DFT results

crystal & space group & functional & mean interatomic distance between rubidium and its 8 nearest neighbouring atoms [Å] & mean interatomic distance between potassium and its 8 nearest neighbouring atoms [Å] \\
\hline
KRbAuBr3Cl & Pm & r2SCAN meta-GGA & 3.482 & 3.374 \\